DFT results

- α-quartz silica, C_{Si}, charge -1, spin 1/2, about C1 symmetry, nucleus: O with 1 C at 1.36 Å and 1 Si at 1.63 Å, 1.36 Å from the atom with the most spin, the lower in isotropic coupling's size of 2 such: DD-PBE0 on HSE06 geometries (remark: this charge is never the stable one) isotropic ¹⁷O hyperfine coupling a -7.00 MHz, axial ¹⁷O hyperfine coupling b (A∥ = a + 2b) -18.3 MHz, quadrupole coupling eQVzz/h of ¹⁷O -9.35 MHz, net spin on the atom (in its Voronoi cell) 0.090 electrons
- ferroelectric orthorhombic hafnia, C_{O}, charge +3, spin 1/2, on the O site with 4 Hf at a mean 2.18 Å, about C1 symmetry, nucleus: O with 1 C at 1.39 Å and 3 Hf at 2.18 to 2.32 Å, 1.39 Å from the atom with the most spin: PBEsol on HSE06 geometries (remark: the electron may be partly the host's own) isotropic ¹⁷O hyperfine coupling a -6.25 MHz, axial ¹⁷O hyperfine coupling b (A∥ = a + 2b) -14.1 MHz, quadrupole coupling eQVzz/h of ¹⁷O -6.22 MHz, net spin on the atom (in its Voronoi cell) 0.090 electrons